DFT results

compound, system, functional, remark, result
reaction Ru(EtCp)(dmpd)* + O* → Ru(CH3C(CH)CHC(CH2)CH3)(EtCp)* + OH* on Ru(0001) precovered with 5.0 O per nm², "1.59 nm² cell, dmpd: 2,4-dimethylpentadienyl", harmonic transition-state theory on optB88-vdW//rev-vdW-DF2, "the same calculation in rev-vdW-DF2 missed its lab check on clean surfaces' barriers; may be too fast, as any rise to the separated fragments isn't counted", "log10 of the forward rate coefficient in s⁻¹ per surface site at 200 °C, for unit coverages of the reactants 0.2; log10 of the forward rate coefficient in s⁻¹ per surface site at 300 °C, for unit coverages of the reactants 2.5; log10 of the forward rate coefficient in s⁻¹ per surface site at 400 °C, for unit coverages of the reactants 4.1"
surface reaction CH3CCH_ads → CH3CC_ads + H_ads on single-crystal Mo(321), -, harmonic transition-state theory on rev-vdW-DF2, this method missed its lab check on barriers, log10 k_fwd (s⁻¹) at 200 °C 7.6; log10 k_fwd (s⁻¹) at 300 °C 8.6; log10 k_fwd (s⁻¹) at 400 °C 9.3; log10 of the backward rate constant in site⁻¹ s⁻¹ at 300 °C and unit coverages 4.5; common logarithm of the reaction probability per molecule striking the surface from the gas at 300 °C 0.0